Crystal & Space group & Case & Functional & Remark & Surface energy per unit area [J m-2] \\
\hline
(100) orthorhombic GeSe surface & - & - & r²SCAN+D4 & - & 0.22 \\
(01-15) C2Nb2Zr surface & R-3m & - & r²SCAN & - & 2.13 \\
ThMg & P4/nmm & (103) surface & r²SCAN & - & 1.01 \\
(11-21) MnS4Zn3 surface & P3m1 & - & r²SCAN+U & may be polar & 0.72 \\